DFT results

1. Co8Fe4GaSi3 [Pm-3m]: r2SCAN meta-GGA crystallographic density D_x 7.957 g cm⁻³, ⟨d_NN⟩ 2.415 angstrom, lattice parameter a 5.616 angstrom, mean distance d_avg of the 8 nearest atoms from the Ga site 2.466 angstrom
2. tetragonal SrCu2O2 [I41/amd]: r2SCAN meta-GGA V/N 15 Å³ per atom
3. orthorhombic ordered Ba0.5Ca0.5Mg2Bi2 [Cmme]: r²SCAN+D3(BJ) electron effective mass m* 0.33 m_e
4. monoclinic ordered Cs0.75Rb0.25SnBi [Cm], -3% strain applied along the [001] axis: r2SCAN meta-GGA lattice parameter a 29.52 angstrom, b-axis lattice constant 4.672 angstrom, length of lattice vector c 7.723 angstrom, crystallographic density D_x 5.797 g cm⁻³, ⟨d_NN⟩ 3.270 angstrom, min. Rb–1NN distance 3.807 angstrom
5. Ca2Zr2S3O3 [Fmm2]: evGW0@r²SCAN computed band gap 3.0 eV
6. monoclinic La3Cu2Zn4 [C2/m], [100], [010] shear strain component = +1.2%: AM05 density of states within about 0.2 eV of the Fermi energy 0.848 states/eV per atom
7. monoclinic InSbCl6 [C2/m]: DFT (PBEsol) (remark: without LO-TO splitting) highest-frequency Γ mode without LO–TO splitting 295 cm-1
8. B6As5Sb [Pm], -2% biaxial strain in the (100) plane: TASK electron effective mass m* 0.28 m_e
9. rhombohedral InCuS [R-3m]: r2SCAN meta-GGA lattice parameter a 6.121 angstrom, length of lattice vector c 24.86 angstrom, crystallographic density D_x 5.197 g cm⁻³, ⟨d_NN⟩ 2.341 angstrom
10. rhombohedral MgSn2Bi2 [R-3m]: HSE06 hybrid DFT computed band gap 0.0 eV
11. tetragonal AgNbWO6 [P-421m]: r2SCAN meta-GGA strong-absorption edge at α = 10 × 10⁴ cm⁻¹ 3.060 eV, reflectivity at 589 nm 20.74 %, refractive index n (λ = 589 nm) 2.673, Im(ñ) at 589 nm 0.000, refractive index n (λ = 193 nm) 1.655, Im(ñ) at 193 nm 1.192
12. GaAl4As5 [I-4m2], +2% uniaxial strain along [110], other dimensions held: HSE06 hybrid DFT (remark: doubtful) electron effective mass m* 0.32 m_e